Within r2SCAN meta-GGA, ordered Ba1.5Sr0.5IrO4 [No. 38] is found to have a volume of 15.1 Å³ per atom.